DFT results

monoclinic FePS (space group P2/m, No. 10) / r2SCAN meta-GGA / states at the Fermi level: 0.098 per eV per atom
tetragonal ZrCoCu₂ (space group I4/mmm, No. 139) / r2SCAN meta-GGA (remark: metallic, and in good metals electrons carry most of the heat) / bulk over shear modulus: 3.23 / longitudinal sound speed: 5.16 km/s / transverse sound speed: 2.42 km/s / mean sound speed: 2.72 km/s / Debye temperature: 341 K / minimum lattice thermal conductivity: 0.98 W/(m K)
monoclinic Cs₂Na₂NpSe₄ (space group C2/m, No. 12) / r2SCAN+rVV10 / hole mass (at 10° from a): 0.94 m_e / hole mass (at 10° from the normal to the ab plane): 3.7 m_e / hole mass (along b): 5.6 m_e
monoclinic Np₂O₂Br₅ (space group C2/m, No. 12) / r2SCAN+U / formation energy: -2.04 eV/atom
monoclinic LiSrAcS₃ (space group P2₁/m, No. 11) / HSE06 hybrid DFT / calculated least direct gap: 2.79 eV / calculated band gap with spin-orbit coupling: 2.75 eV / calculated least direct gap with spin-orbit coupling: 2.79 eV
orthorhombic CaLa₂Zn₈ (space group Immm, No. 71) / r2SCAN meta-GGA / quadrupole coupling size (La): 30.6 MHz / highest NQR line (La): 6.11 MHz
orthorhombic WRu₂Ir (space group Ama2, No. 40), 193Ir Mössbauer spectrum / r2SCAN meta-GGA / isomer shift against Ir metal (Ir): 1.03 mm/s
hexagonal TiCr (space group P6₃/mmc, No. 194) / r2SCAN meta-GGA / volume: 15.1 Å³/atom
tetragonal TlGa₂I₃ (space group I4/mmm, No. 139) / r2SCAN+rVV10 shifted to the HSE06 gap / refractive index at 589 nm (across c): 3.01 / refractive index at 589 nm (along c): 3.03
tetragonal Ni₃Rh₄Si (space group I4/mmm, No. 139) / r2SCAN meta-GGA / magnetisation: 0.26 T / spin polarisation at Fermi level: -9 %
glaserite-type K₃HoV₂O₈ / HSE06 hybrid DFT (remark: 4f levels left out) / calculated band gap: 4.98 eV
KNaMnBr4 (space group P21/m) / HSE06 hybrid DFT / calculated least direct gap: 4.64 eV
monoclinic Ba₂MgIn₂Bi₄ (space group C2/m, No. 12) / r2SCAN+rVV10 / mean interband ε2 from 800 to 2500 nm: 12
tetragonal HfZr₃Cu₂ (space group P4mm, No. 99) / r2SCAN meta-GGA / colour CIELAB (L*): 79 / colour CIELAB (a*): 1 / colour CIELAB (b*): -7 / colour CIELAB (C*): 7
TlIn(CO3)2 (space group C2/c) / r2SCAN meta-GGA / electron mass (along b): 1.1 m_e / electron mass (normal to the bc plane): 1.6 m_e / electron mass (along c): 8.8 m_e
rhombohedral Rb₂U₃PuO₁₂ (space group R3̄m, No. 166) / r2SCAN+U / magnetic moment: 0.22 μB/atom
Chevrel-phase LaMo₆Se₈ / r2SCAN meta-GGA / mean Bader charge (La): 1.89 e / mean Bader charge (Mo): 0.82 e / mean Bader charge (Se): -0.85 e
wurtzite magnesium sulfide (space group P6₃mc, No. 186) / r2SCAN meta-GGA / calculated least direct gap: 4.15 eV
orthorhombic FeCoAlSi (space group Pmmm, No. 47) / r2SCAN meta-GGA / reflectance (450 nm): 40 % / reflectance (550 nm): 45 % / reflectance (633 nm): 47 % / reflectance (650 nm): 47 %
Ba2Mg3Sn4 (space group C2/m) / r2SCAN meta-GGA / mean Bader basin volume (Ba): 30.3 Å³ / mean Bader basin volume (Mg): 8.9 Å³ / mean Bader basin volume (Sn): 47.1 Å³
Mg8RuAu2 (space group Immm) / r2SCAN meta-GGA / interband ε2 (0.5 eV): 77 / interband ε2 (0.75 eV): 43 / interband ε2 (1 eV): 32 / interband ε2 (1.25 eV): 30 / interband ε2 (1.5 eV): 26 / interband ε2 (2 eV): 20
tetragonal Sc₅PdPt₄ (space group P4/mmm, No. 123) / r2SCAN meta-GGA / unscreened plasma energy of free electrons: 6.61 eV / least unscreened plasma energy over polarisations: 5.95 eV / lowest plasmon: 2.63 eV / width of clear window above plasmon: 0.00 eV / plasmonic quality −ε1/ε2 at 633 nm: 0.83 / sunlight absorbed by an opaque piece: 34 %
orthorhombic Sn₃Se (space group Pmm2, No. 25) / r2SCAN+rVV10 / volume: 27.3 Å³/atom
monoclinic BaLa₂BeO₅ (space group P2₁/c, No. 14) / r2SCAN meta-GGA / shear modulus: 58.7 GPa / Young's modulus: 152 GPa / Poisson ratio: 0.29 / density: 6.60 g/cm³ / hydrostatic bulk modulus: 118 GPa / universal anisotropy index: 0.22
trigonal Zr₃TiMn₈ (space group P3m1, No. 156) / r2SCAN meta-GGA / plasma frequency: 1.70 eV / rms Fermi velocity: 1.89 ×10⁵ m/s / resistivity times mean free path: 34.8 ×10⁻¹⁶ Ω m² / lowest plasma frequency: 1.54 eV / highest plasma frequency: 1.98 eV / resistivity times mean free path along best axis: 26.6 ×10⁻¹⁶ Ω m²
trigonal TlNpSnBr₆ (space group P3̄1c, No. 163) / r2SCAN+U / magnetic moment: 0.44 μB/atom
Rb2KAsBr6 (space group Fm-3m) / r2SCAN+rVV10 shifted to the HSE06 gap / onset of direct absorption at 10 per μm: 3.86 eV / direct absorption at 589 nm: 0.00 per μm / efficiency of an ideal solar cell 0.5 μm thick by direct absorption: 0.6 %
monoclinic Cs₂Li₂PaTe₄ (space group C2/m, No. 12) / r2SCAN+rVV10 / magnetic moment: 0.00 μB/atom
tetragonal Rh₃Ir₂Zn (space group P4/mmm, No. 123) / r2SCAN meta-GGA / volume: 13.8 Å³/atom
triclinic C₁₉H₁₄O₃ (space group P1̄, No. 2) / r2SCAN+rVV10 shifted to the HSE06 gap / onset of direct absorption at 1 per μm: 3.32 eV / calculated onset above band gap: 0.13 eV / onset of direct absorption at 10 per μm: 3.51 eV / direct absorption at 589 nm: 0.00 per μm / efficiency of an ideal solar cell 0.5 μm thick by direct absorption: 2.0 %
Ba2SnS4 (space group P21/c) / r2SCAN+rVV10 / elastic constant (C44): 20.0 GPa / elastic constant (C55): 10.3 GPa / elastic constant (C66): 24.2 GPa / elastic constant (C15): -6.6 GPa / elastic constant (C25): 1.9 GPa / elastic constant (C35): -1.0 GPa
orthorhombic ZnC₄N₄H₂S₆ (space group Pbcn, No. 60) / r2SCAN+rVV10 / energy above hull: 253 meV/atom / cohesive energy: 4.34 eV/atom / density: 2.19 g/cm³